DFT results

[rSCAN] YLaO₃ (P3m1): average electron effective mass = 1.01 m_e
[PBE] Y2TaAsO8 (Cm), -2% biaxial strain in the (100) plane: maximum first-shell O–neighbour separation r_max = 2.307 angstrom, strain component in the direction normal to (100) = 2.485 %